DFT results

When YCoGa5 (P4/mmm) (r2SCAN structure) is calculated with LAK + Boltzmann transport with a constant mean free path (remark: the same calculation in r2SCAN missed its lab check; the mean Hall coefficient's sign depends on the scattering that is assumed), the ordinary low-field Hall coefficient R_H for B ∥ a at 295 K (negative for electrons) is 1.91 ×10⁻¹⁰ m³/C, the low-field ordinary Hall coefficient R_H at 295 K for B ∥ c is -1.87 ×10⁻¹⁰ m³/C and the orientation-averaged normal Hall coefficient at 295 K (low field, negative for n-type conduction) is 0.648 ×10⁻¹⁰ m³/C.
We ran HSE06 on the point defect Si_C in 4H-carborundum (P6₃mc, No. 186) (4H polytype, charge +1, spin 1/2, on the quasi-cubic site of C, about C1 symmetry, nucleus: Si with 3 C at 1.85 to 1.88 Å and 1 Si at 2.20 Å, 2.2 Å from the atom with the most spin) (remark: the isotropic part lacks core polarization) and found that its isotropic ²⁹Si hyperfine parameter A_iso is 0.53 MHz and its anisotropic HF interaction constant b for ²⁹Si (defined by A∥ = a + 2b) is -14.7 MHz.
When InP (F-43m) with a substitutional beryllium concentration of 1.2×10²¹ cm⁻³ (6.25% of the indium sublattice) (without spin-orbit coupling, r2SCAN+rVV10 cell size and shape kept as before doping, periodically spaced neutral dopants) is calculated with LAK on r²SCAN geometries (remark: not checked against measurements), the Fermi energy measured down from the top of the valence band in the dopant-free host with as many holes and a uniform neutralizing background is 0.256 eV.
We ran HSE06 on r²SCAN geometries on an O atom (bonded to 4 In; 3.82 Å from the defect) at an O vacancy (charge +2; the missing O was bonded to 3 In; nearest metals In at 2.2 Å, In at 2.4 Å, In at 2.6 Å, In at 3.2 Å and Zn at 3.3 Å) in In-Zn-O in the amorphous phase (In:Zn at. ratio 2:1) (remark: such values missed their lab check; a learned potential made the glass) and found that its ¹⁷O C_Q is 1.94 MHz.
When antipolar orthorhombic (Pbca) ZrO2 with Sc on 6.25% of the cation sites and compensating vacancies on 1.56% of the O sites (clamped to the polar phase's (111) plane at 0% biaxial strain, in its own lowest orientation, one quasi-random Zr30Sc2O63 cell) is calculated with LDA (remark: not checked against measurements), the shortest pseudocubic lattice parameter is 4.990 Å, the pseudocubic lattice parameter b_pc, with a_pc ≤ b_pc ≤ c_pc is 5.051 Å and the longest edge of the pseudocubic cell is 5.197 Å.
We ran harmonic transition-state theory on r²SCAN+rVV10//rev-vdW-DF2 on the reaction N2H4* → NH2NH* + H* on Ru(0001) precovered with 1.9 acac per nm² (1.59 nm² cell, acac: acetylacetonate) (remark: the same calculation in rev-vdW-DF2 missed its lab check on clean surfaces' barriers; the barrier may be far too high, as the path may not begin at the reactant's lowest pose) and found that its lg(k_fwd/s⁻¹) at 200 °C is -0.7, its lg(k_fwd/s⁻¹) at 300 °C is 1.9, its lg(k_fwd/s⁻¹) at 400 °C is 3.7 and its lg(k_rev/s⁻¹) at 300 °C, site-normalised, unit coverages is 1.0.
When V3PN (Cmcm) is calculated with RPBE (remark: not checked against measurements; the phonons aren't converged), the resistivity–mean free path product for transport along a, constant-λ approximation is 8.95 ×10⁻¹⁶ Ω m², the ρλ along the b axis at constant λ is 17.6 ×10⁻¹⁶ Ω m², the c-axis ρ₀λ figure of merit in the constant-mean-free-path approximation is 8.65 ×10⁻¹⁶ Ω m² and the product of bulk resistivity and electron mean free path, averaged over current directions, with constant mean free path is 10.6 ×10⁻¹⁶ Ω m².
When Y-Mo co-doped m-ZrO₂ (P21/c), 12.5 cat% Y and 6.25 cat% Mo (fully relaxed Zr₂₆Y₄Mo₂O₆₄ supercell, one special quasi-random structure) is calculated with r2SCAN (remark: not checked against measurements), the average high-frequency dielectric constant ε_∞ is 4.96.